{"formula": "BaPdAgSb2", "sg": "I-4m2", "xc": "r²SCAN+rVV10", "mean Bader charge (Ba) [e]": 1.30, "mean Bader charge (Pd) [e]": -0.51, "mean Bader charge (Ag) [e]": -0.16, "mean Bader charge (Sb) [e]": -0.31}
{"formula": "NaPtS3U", "sg": "#63", "xc": "r²SCAN", "mean Bader charge (Na) [e]": 0.88, "mean Bader charge (Pt) [e]": -0.24, "mean Bader charge (U) [e]": 2.07, "mean Bader charge (S) [e]": -0.90}
{"formula": "C7H10ClN3O3S", "sg": "P-1", "xc": "r²SCAN+rVV10", "mean Bader charge (C) [e]": 0.25, "mean Bader charge (H) [e]": 0.33, "mean Bader charge (O) [e]": -1.41, "mean Bader charge (N) [e]": -1.33, "mean Bader charge (S) [e]": 3.41, "mean Bader charge (Cl) [e]": -0.24}
{"formula": "PuSb2Se6Tl3", "sg": "#12", "xc": "r²SCAN+rVV10", "mean Bader charge (Tl) [e]": 0.54, "mean Bader charge (Pu) [e]": 1.71, "mean Bader charge (Sb) [e]": 1.04, "mean Bader charge (Se) [e]": -0.90}